Computed values

Ba$_2$ZnThTe$_5$ (space group Cmc2$_1$, orthorhombic) by r2SCAN+rVV10 → ⟨V$_{Bader}$⟩(Ba) 28.5 Å^3, ⟨V$_{Bader}$⟩(Zn) 17.1 Å^3, ⟨V$_{Bader}$⟩(Th) 23.9 Å^3, ⟨V$_{Bader}$⟩(Te) 45.0 Å^3
Cs$_2$K$_2$HgBi$_2$ (space group R$\bar{3}$m, rhombohedral) by r2SCAN+rVV10 → distance between the nearest mercury and bismuth atoms 2.73 Å, distance between the nearest potassium and bismuth atoms 3.77 Å, distance between the nearest cesium and bismuth atoms 3.86 Å